First-principles data

CoCuO4 (space group Cmmm) was studied in HSE, where its magnetization M equals 0.67 μ_B/atom.

cubic Co4PtTi (space group F-43m, No. 216) was studied in MACE-MPA-0 (machine-learned potential), where its formation energy from the elements equals -0.28 eV atom⁻¹.